DFT results

Formula & Space group & Theory & Remark & Formation energy from the elements [eV per atom] \\
\hline
GeSi3C3Sn & P3m1, trigonal & DFT-r2SCAN & doubtful: it includes the strain energy of another functional's geometry & 0.01 \\